{"compound": "elementary step SiBrCH3* → CH3* + SiBr* over Mo/Si-terminated MoSi2(110) (tetragonal phase)", "method": "optB88-vdW//rev-vdW-DF2", "remark": "not checked against measurements", "ΔrE for separately adsorbed species [eV]": 0.32}